Task: estimate the HSE06 result for a Zr atom (bonded to 6 O at 1.96 to 2.43 Å; 2.6 Å from the defect's centre; 1.5 Å into the orthorhombic Hf0.5Zr0.5O2 from the interface) at an O vacancy with added 2 H (charge +4; 0.4 Å into the amorphous SiO2 from the interface) in a stack of Hf0.5Zr0.5O2 (orthorhombic, (100) orientation) on SiO2 (amorphous) (remark: one small model of the interface; the alloy is an ordered stand-in; the passivant doesn't stay bonded at the defect).
Answer: ground-state Zr partial charge from intrinsic atomic orbitals 1.66 e